First-principles data

Formula	Symmetry	Case	Method	Result
LaAuGa6	P4/mmm	(001) biaxial strain, ε = -1.5%	PBEsol	N(E) within ~0.2 eV of EF 0.278 states/eV per atom; strain energy per atom 3.586 meV atom⁻¹; ⟨σ∥⟩ (tension positive) -1.873 GPa
BaCuSO6	P312	-	GAM	N(E) within ~0.2 eV of EF 0.522 states/eV per atom; near-EF spin polarization 85.82 %; largest on-site spin moment 0.264 μB
VMo8	I4/mmm	-	r2SCAN	N(E) within ~0.2 eV of EF 0.518 states/eV per atom; Voigt–Reuss–Hill shear modulus 122.5 GPa; Hill-averaged Young's modulus 318.4 GPa; second-order elastic constant C11 486.1 GPa; second-order elastic constant C12 161.0 GPa; second-order elastic constant C13 151.3 GPa
Co3Ni	R-3m	(0001) biaxial strain, ε = -1.5%	AM05	N(E) within ~0.2 eV of EF 1.065 states/eV per atom; average vF 3.134 10⁵ m/s; near-EF spin polarization -68.26 %; largest on-site spin moment 1.555 μB; strain energy per atom 7.372 meV atom⁻¹; ⟨σ∥⟩ (tension positive) -8.938 GPa
nickel(III) oxide	Cmcm	-	r2SCAN	N(E) within ~0.2 eV of EF 0.185 states/eV per atom; largest on-site spin moment 1.627 μB
La2TiN2Te2	I4/mmm	-	revTPSS	N(E) within ~0.2 eV of EF 0.038 states/eV per atom
ZnGaSnBi3	Imm2	-	PBEsol	N(E) within ~0.2 eV of EF 0.147 states/eV per atom
nickel subsulfide	Cmcm	-	r2SCAN	N(E) within ~0.2 eV of EF 0.735 states/eV per atom